Computed values

[harmonic transition-state theory on r²SCAN+rVV10//rev-vdW-DF2] HCOOH* dissociation to COOH* + H* on F/Rh(111) with 9.9 F atoms/nm², surface cell area 1.01 nm² (remark: the same calculation in rev-vdW-DF2 missed its lab check on clean surfaces' barriers; the barrier may be too high, as the path starts above the reactants' lowest state; the slab's lower magnetic state isn't used): log10(k_f/s⁻¹) at 200 °C = 2.0, log10(k_f/s⁻¹) at 300 °C = 3.8, log10(k_f/s⁻¹) at 400 °C = 5.1, log10 of the backward rate constant in site⁻¹ s⁻¹ at 300 °C and unit coverages = 5.3
[harmonic transition-state theory on optB88-vdW//rev-vdW-DF2] the reaction MoH2(EtCp)2* + H* → MoH2(EtCp)* + EtCpH* on Mo(110), EtCpH: 1-ethylcyclopentadiene (remark: the same calculation in rev-vdW-DF2 missed its lab check on barriers; an adsorbate's ring lies on the surface, and has nearly left its metal; a much lower path may exist; only an estimate, as no saddle converged): lg(k_f/s⁻¹) at 200 °C, site-normalised, unit coverages = -11.5, lg(k_f/s⁻¹) at 300 °C, site-normalised, unit coverages = -7.1, lg(k_f/s⁻¹) at 400 °C, site-normalised, unit coverages = -4.1
[harmonic transition-state theory on r²SCAN+rVV10//rev-vdW-DF2] conversion of cyclo[C(CF3)CHC(CF3)OSiO]* into SiOC(CF3)(CHC(CF3)(O))* on iridium(111) (remark: the same calculation in rev-vdW-DF2 missed its lab check on barriers): log10(k_f/s⁻¹) at 200 °C = 7.4, log10(k_f/s⁻¹) at 300 °C = 8.3, log10(k_f/s⁻¹) at 400 °C = 8.9, log10(k_rev/s⁻¹) at 300 °C = 9.6